First-principles data

HSE06 on r²SCAN geometries run on amorphous 4:2:3 indium-gallium-zinc oxide, O atom (of those within 4 Å) whose 1s level changes most at an O vacancy (charge +2) (remark: such values missed their lab check; a learned potential made the glass; some sites aren't minima in HSE06; some sites include a lasting rearrangement of the glass) finished: 24-site mean of the magnitude of C_Q = eQV_zz/h for O-17 = 3.59 MHz, minimum absolute nuclear quadrupole coupling constant C_Q of oxygen-17 among 24 sites = 1.43 MHz, upper end of the range of ¹⁷O C_Q magnitudes across 24 sites = 6.10 MHz, spread (1 s.d.) in the absolute value of the nuclear quadrupole coupling constant C_Q of ¹⁷O among 24 sites = 1.46 MHz, mean absolute value of C_Q(O-17) over the 5 sites bonded to 2 In, 1 Ga plus 1 Zn = 2.32 MHz, ¹⁷O quadrupole coupling constant magnitude C_Q averaged over the 3 sites where the ¹⁷O bonds to 3 In = 5.53 MHz
DFT-r2SCAN run on amorphous 1:1:4 indium-gallium-zinc oxide, O atom (of those within 4 Å) whose 1s level changes most at an O vacancy holding one H (charge -1; with two electrons trapped on metals) (remark: such values missed their lab check; a learned potential made the glass; most sites may ionize in a larger cell; some sites include a lasting rearrangement of the glass; most sites are probably less stable than at charge +1) finished: 22-site mean of the magnitude of C_Q = eQV_zz/h for O-17 = 3.19 MHz, minimum absolute nuclear quadrupole coupling constant C_Q of oxygen-17 among 22 sites = 1.09 MHz, upper end of the range of ¹⁷O C_Q magnitudes across 22 sites = 5.07 MHz, spread (1 s.d.) in the absolute value of the nuclear quadrupole coupling constant C_Q of ¹⁷O among 22 sites = 1.16 MHz, mean absolute value of C_Q(O-17) over the 3 sites bonded to 1 In, 1 Ga plus 2 Zn = 2.57 MHz, mean absolute nuclear quadrupole coupling constant C_Q of oxygen-17 across the 4 sites bonded to 1 indium and 3 zinc neighbours = 2.46 MHz
HSE06 on r²SCAN geometries run on amorphous Ga-Zn-O with Ga:Zn = 1:5, O atom (of those within 4 Å) whose 1s level changes most at an O vacancy holding one H (charge -1; with two electrons trapped on metals) (remark: such values missed their lab check; a learned potential made the glass; some sites may ionize in a larger cell; some sites aren't minima in HSE06; most sites are probably less stable than at charge +1) finished: ¹⁷O quadrupole coupling constant magnitude C_Q averaged over the 7 sites where the ¹⁷O bonds to 4 Zn = 2.03 MHz
LAK on r²SCAN geometries run on amorphous In-Ga-Zn oxide (In:Ga:Zn = 4:1:1), O atom (of those within 4 Å) whose 1s level changes most at an O vacancy (charge +2) (remark: such values missed their lab check; a learned potential made the glass; some sites include a lasting rearrangement of the glass) finished: ¹⁷O quadrupole coupling constant magnitude C_Q averaged over the 5 sites where the ¹⁷O bonds to 3 In = 4.77 MHz, ¹⁷O quadrupole coupling constant magnitude C_Q averaged over the 6 sites where the ¹⁷O bonds to 4 In = 2.01 MHz, mean absolute value of C_Q(O-17) over the 4 sites bonded to 1 In, 1 Ga plus 1 Zn = 4.55 MHz
HSE06 on r²SCAN geometries run on amorphous 10:1:1 indium-gallium-zinc oxide, O atom (of those within 4 Å) whose 1s level changes most at an O vacancy (charge +2) (remark: such values missed their lab check; a learned potential made the glass; some sites aren't minima in HSE06; some sites include a lasting rearrangement of the glass) finished: mean absolute nuclear quadrupole coupling constant C_Q of oxygen-17 across the 8 sites bonded to 3 indium and 1 zinc neighbours = 2.63 MHz, ¹⁷O quadrupole coupling constant magnitude C_Q averaged over the 10 sites where the ¹⁷O bonds to 4 In = 2.48 MHz
DFT-r2SCAN run on amorphous In-Ga-O with In:Ga = 1:1, hydroxyl's O at interstitial H (charge +1) (remark: such values missed their lab check; a learned potential made the glass; some sites include a lasting rearrangement of the glass) finished: ¹⁷O quadrupole coupling constant magnitude C_Q averaged over the 5 sites where the ¹⁷O bonds to 3 In = 4.92 MHz, mean absolute nuclear quadrupole coupling constant C_Q of oxygen-17 across the 9 sites bonded to 1 indium and 1 gallium neighbours = 5.88 MHz
HSE06 on r²SCAN geometries run on non-crystalline InGaZnO4 formed by cooling at 3 kelvin per picosecond, O atom (of those within 4 Å) whose 1s level changes most at an O vacancy (charge +2) (remark: such values missed their lab check; a learned potential made the glass; some sites aren't minima in HSE06; some sites include a lasting rearrangement of the glass) finished: ¹⁷O quadrupole coupling constant magnitude C_Q averaged over the 3 sites where the ¹⁷O bonds to 3 In = 5.91 MHz, mean absolute value of C_Q(O-17) over the 4 sites bonded to 1 In, 1 Ga plus 1 Zn = 4.50 MHz, mean absolute value of C_Q(O-17) over the 4 sites bonded to 1 In, 1 Ga plus 2 Zn = 2.75 MHz
HSE06 on r²SCAN geometries run on amorphous 3:2:1 indium-gallium-zinc oxide, O atom (of those within 4 Å) whose 1s level changes most at an O vacancy holding one H (charge -1; with two electrons trapped on metals) (remark: such values missed their lab check; a learned potential made the glass; most sites may ionize in a larger cell; some sites include a lasting rearrangement of the glass; most sites are probably less stable than at charge +1) finished: 32-site mean of the magnitude of C_Q = eQV_zz/h for O-17 = 4.11 MHz, minimum absolute nuclear quadrupole coupling constant C_Q of oxygen-17 among 32 sites = 1.77 MHz, upper end of the range of ¹⁷O C_Q magnitudes across 32 sites = 7.03 MHz, spread (1 s.d.) in the absolute value of the nuclear quadrupole coupling constant C_Q of ¹⁷O among 32 sites = 1.37 MHz, mean absolute nuclear quadrupole coupling constant C_Q of oxygen-17 across the 8 sites bonded to 2 indium and 1 gallium neighbours = 4.83 MHz, mean absolute value of C_Q(O-17) over the 3 sites bonded to 2 In, 1 Ga plus 1 Zn = 3.24 MHz